DFT results

compound & case & functional & remark & shortest Ru–Ru bond length [Å] & longest Ru–Ru bond length [Å] & interatomic distance of the Ru-C bond (substrate to adsorbate) [Å] \\
\hline
adsorbate-free Ru(0001) & surface Ru atom (bonded to 9 Ru, and to C of the adsorbate; 0.1 Å above the adsorbate-free surface's top heavy atom; one of 2 alike) beside reacted RuCpEt(CO)2 (split into C8H10ORu (on Ru) and CO (on Ru)), adsorbed at an areal density of 0.99/nm² & r2SCAN+rVV10 & other products may be lower & 2.59 & 2.80 & 2.11 \\